- NiPt5 [P4/mmm]: r²SCAN density of states N(E) averaged over approximately E_F ± 0.2 eV 1.032 states/eV per atom, spin polarization around the Fermi energy -31.88 %, largest on-site spin moment 1.049 μB
- Y2ScIrGa3Sn2 [Amm2]: HSE06 density of states N(E) averaged over approximately E_F ± 0.2 eV 0.209 states/eV per atom
- wolframite-type ScTaO4: M06-HF calculated smallest direct gap 12.84 eV
- Lu2CoCuO6 [R-3]: HSE06 largest on-site spin moment 0.967 μB
- CCl3F3Si [C2/m], P = 1 GPa: r²SCAN+D4 (remark: doubtful) directional harmonic mean hole mass ⟨1/m_h*⟩⁻¹ 2.294 mₑ
- TiPd2Cu4 [C2/m]: PET-MAD-S 1.6 (machine-learned potential) bulk modulus B_0 144 GPa
- Y4CoCuS2 [Amm2], (001) biaxial strain, ε = -3%: LDA density of states N(E) averaged over approximately E_F ± 0.2 eV 0.666 states/eV per atom
- LaTiNbO6 [P-31c]: WC (remark: doubtful) directional harmonic mean hole mass ⟨1/m_h*⟩⁻¹ 0.935 mₑ
- BiAs7Se12 [Pm]: HSE06+D3(BJ) calculated band gap 1.15 eV
- Zr8V [I4/mmm], (001) biaxial strain, ε = -3%: r²SCAN cell volume per atom 21.9 Å^3/atom
- Cd3ZnS3Te [Amm2]: PBEsol cell volume per atom 20.8 Å^3/atom
- Sc4IrAg2Zn [R-3m], P = 8 GPa: PBEsol cell volume per atom 17.0 Å^3/atom
- FeGaAl [Pmmm]: PBEsol+SOC net magnetic moment μ 0.00 μ_B/atom
- TiWIr6 [P-6m2]: SevenNet-0 (machine-learned potential) cell volume per atom 14.7 Å^3/atom
- Mg7Li [P-6m2]: LAK calculated band gap 0.00 eV
- double perovskite Sr2YSbO6, P = 8 GPa: r²SCAN cell volume per atom 13.4 Å^3/atom
- C2H4N4 [P2_1/c], P = 0.5 GPa: GW (G₀W₀@HSE06) calculated smallest direct gap 7.889 eV
- HgS [P3m1]: HSE06 calculated band gap 0.37 eV; vs expt.: HgS (P3121): band gap 2.1 eV (red form)
- SrAg2SeTe [P3m1], (10-10) biaxial strain, ε = +3%: HSE06 cell volume per atom 28.2 Å^3/atom
- Ca4Sn2S3O5 [Pm]: HSE06 cell volume per atom 17.4 Å^3/atom
- CaInBr3 [Pnma]: LDA lowest zone-centre optic mode frequency (negative when imaginary) 21.72 1/cm
- LaReIn5 [P4/mmm]: PBEsol a-axis length 4.734 Å, lattice parameter c 7.510 Å, crystallographic density D_x 8.873 g/cm3, average distance from each atom to its closest neighbor 2.926 Å
- CoFe7B4 [Amm2], at 6 GPa: SevenNet-0 (machine-learned potential) cell volume per atom 8.7 Å^3/atom
- In3AlN2As2 [Cm]: MS1 (remark: doubtful: it includes the strain energy of another functional's geometry) ΔE_f -0.15 eV per atom